At the rev-vdW-DF2 level, CO adsorbate on the clean (111) surface of rhodium (coverage 1.01 per nm², intact) shows a closest bonding distance of adsorbate C to surface Rh of 2.08 Å.